Simulation summary

* rhombohedral Cu2CaSr [R3m]: r²SCAN+rVV10 rigidity modulus 12.8 GPa, modulus of elasticity 33.5 GPa, Poisson ratio (ν) 0.31, ρ 3.74 g cm⁻³, bulk modulus (K) 27.7 GPa, universal anisotropy 1.2